DFT results

## InGaZnO4 (amorphous, low density, 5.53 g/cm³), In atom (bonded to 5 O at 2.01 to 2.20 Å), defect-free, quenched sample 4
r²SCAN with semicore states results
remark: such values missed their lab check, which had only other elements; a learned potential made the glass
QCC C_Q for In-115: -135 MHz

## amorphous In-Ga-Zn oxide (In:Ga:Zn = 10:1:1), In atom (bonded to 6 O at 2.07 to 2.33 Å), defect-free, quenched sample 2
r²SCAN with semicore states results
remark: such values missed their lab check, which had only other elements; a learned potential made the glass
QCC C_Q for In-115: 216 MHz

## amorphous In2O3 (a-In2O3), In atom (bonded to 5 O; to 6 O without the defect; 3.03 Å from the defect) at an O vacancy (charge +2; the missing O was bonded to 4 In; nearest metals In at 1.9 Å, In at 2.3 Å, In at 2.6 Å, In at 2.8 Å and In at 3.0 Å)
LAK on r²SCAN geometries results
remark: such values missed their lab check, which had only other elements; a learned potential made the glass
QCC C_Q for In-115: 189 MHz

## a-In–Ga–Zn–O with cation ratio In:Ga:Zn = 3:1:2, In atom (bonded to 6 O at 2.13 to 2.27 Å), defect-free, quenched sample 5
HSE06 on r²SCAN geometries results
remark: such values missed their lab check, which had only other elements; a learned potential made the glass
QCC C_Q for In-115: -111 MHz

## non-crystalline In-Zn oxide of metal composition In:Zn = 1:1, In atom (bonded to 6 O; 3.48 Å from the defect) at an O vacancy (charge 0; the missing O was bonded to 1 In and 3 Zn; nearest metals Zn at 1.4 Å, Zn at 1.8 Å, Zn at 1.9 Å, In at 2.3 Å and Zn at 3.0 Å)
HSE06 on r²SCAN geometries results
remark: such values missed their lab check, which had only other elements; a learned potential made the glass; the sign means little, as η is near 1
QCC C_Q for In-115: 257 MHz

## a-In–Ga–Zn–O with cation ratio In:Ga:Zn = 4:2:3, In atom (bonded to 5 O; to 6 O without the defect; 2.40 Å from the defect) at an O vacancy (charge 0; the missing O was bonded to 2 In and 2 Ga; nearest metals Ga at 1.5 Å, Ga at 1.9 Å, In at 2.4 Å, In at 2.5 Å and Zn at 3.5 Å)
LAK on r²SCAN geometries results
remark: such values missed their lab check, which had only other elements; a learned potential made the glass; it may ionize in a larger cell
QCC C_Q for In-115: -143 MHz

## a-In–Ga–Zn–O with cation ratio In:Ga:Zn = 2:1:1, In atom (bonded to 6 O; 3.92 Å from the defect) at an O vacancy (charge 0; the missing O was bonded to 2 Ga and 1 Zn; nearest metals Ga at 1.4 Å, Ga at 1.5 Å, Zn at 2.1 Å, Ga at 2.8 Å and Ga at 3.7 Å)
HSE06 on r²SCAN geometries results
remark: such values missed their lab check, which had only other elements; a learned potential made the glass
QCC C_Q for In-115: 148 MHz

## a-In–Ga–Zn–O with cation ratio In:Ga:Zn = 1:1:2, In atom (bonded to 4 O and 1 H; to 5 O without the defect; 1.82 Å from the defect) at an O vacancy holding one H (charge +1; as H on metal; the missing O was bonded to 3 In and 1 Zn; nearest metals Zn at 1.9 Å, In at 2.2 Å, In at 2.3 Å, In at 2.7 Å and Zn at 3.6 Å)
LAK on r²SCAN geometries results
remark: such values missed their lab check, which had only other elements; a learned potential made the glass; includes a lasting rearrangement of the glass
QCC C_Q for In-115: 296 MHz

## non-crystalline In-Ga oxide of metal composition In:Ga = 2:1, In atom (bonded to 6 O at 2.10 to 2.39 Å), defect-free, quenched sample 1
HSE06 on r²SCAN geometries results
remark: such values missed their lab check, which had only other elements; a learned potential made the glass
QCC C_Q for In-115: -153 MHz

## a-In–Ga–Zn–O with cation ratio In:Ga:Zn = 4:1:1, In atom (bonded to 6 O; 3.44 Å from the defect) at interstitial H (charge -1; as a hydroxyl; nearest metals Zn at 2.3 Å, Ga at 2.5 Å, In at 2.5 Å, Zn at 2.7 Å and Ga at 2.8 Å)
HSE06 on r²SCAN geometries results
remark: such values missed their lab check, which had only other elements; a learned potential made the glass; it may ionize in a larger cell; metals trap two of the electrons, and in HSE06 such forms are almost never as stable as charge +1; the sign means little, as η is near 1
QCC C_Q for In-115: 224 MHz

## non-crystalline In-Zn oxide of metal composition In:Zn = 2:1, In atom (bonded to 4 O and 1 H; to 5 O without the defect; 2.17 Å from the defect) at an O vacancy holding one H (charge +1; as H on metal; the missing O was bonded to 4 In; nearest metals In at 2.1 Å, In at 2.2 Å, In at 2.6 Å, In at 3.0 Å and In at 3.5 Å)
r2SCAN meta-GGA results
remark: such values missed their lab check, which had only other elements; a learned potential made the glass
QCC C_Q for In-115: 149 MHz
quadrupolar asymmetry parameter ηQ: 0.89

## amorphous In-Ga oxide (In:Ga = 3:1), In atom (bonded to 6 O at 2.09 to 2.30 Å), defect-free, quenched sample 1
r2SCAN meta-GGA results
remark: such values missed their lab check, which had only other elements; a learned potential made the glass
QCC C_Q for In-115: 122 MHz
quadrupolar asymmetry parameter ηQ: 0.32

## amorphous In-Ga-Zn oxide (In:Ga:Zn = 5:1:6), In atom (bonded to 6 O; 3.92 Å from the defect) at interstitial H (charge +1; as a hydroxyl; nearest metals Zn at 2.4 Å, Zn at 2.5 Å, In at 2.5 Å, Zn at 2.5 Å and Ga at 2.6 Å)
HSE06 on r²SCAN geometries results
remark: such values missed their lab check, which had only other elements; a learned potential made the glass
QCC C_Q for In-115: 116 MHz

## amorphous In-Ga-Zn oxide (In:Ga:Zn = 2:2:1), In atom (bonded to 5 O at 2.05 to 2.37 Å), defect-free, quenched sample 2
r2SCAN meta-GGA results
remark: such values missed their lab check, which had only other elements; a learned potential made the glass
QCC C_Q for In-115: 281 MHz
quadrupolar asymmetry parameter ηQ: 0.82

## non-crystalline In-Ga oxide of metal composition In:Ga = 1:5, In atom (with a share of the trapped electrons; neighbours O at 2.10, 2.10, 2.37 and 2.57 Å; nearest metal In at 2.84 Å; 3.3 Å from the defect) at interstitial H (charge -1; as a hydroxyl; nearest metals Ga at 2.6 Å, Ga at 2.6 Å, In at 2.8 Å, Ga at 3.1 Å and Ga at 3.1 Å)
r2SCAN meta-GGA results
remark: such values missed their lab check, which had only other elements; a learned potential made the glass; metals trap two of the electrons, and in HSE06 such forms are almost never as stable as charge +1; the sign means little, as η is near 1
QCC C_Q for In-115: 336 MHz
quadrupolar asymmetry parameter ηQ: 0.87

## a-In–Ga–Zn–O with cation ratio In:Ga:Zn = 5:1:3, In atom (bonded to 6 O; 3.48 Å from the defect) at an O vacancy holding one H (charge -1; as H on metal; the missing O was bonded to 1 Ga and 2 Zn; nearest metals In at 1.6 Å, In at 1.8 Å, Zn at 1.9 Å, Zn at 3.5 Å and In at 3.6 Å)
HSE06 on r²SCAN geometries results
remark: such values missed their lab check, which had only other elements; a learned potential made the glass; it may ionize in a larger cell; metals trap two of the electrons, and in HSE06 such forms are almost never as stable as charge +1
QCC C_Q for In-115: 276 MHz

## non-crystalline In-Zn oxide of metal composition In:Zn = 1:5, In atom (bonded to 5 O at 2.03 to 2.27 Å), defect-free, quenched sample 1
r2SCAN meta-GGA results
remark: such values missed their lab check, which had only other elements; a learned potential made the glass
QCC C_Q for In-115: -321 MHz
quadrupolar asymmetry parameter ηQ: 0.71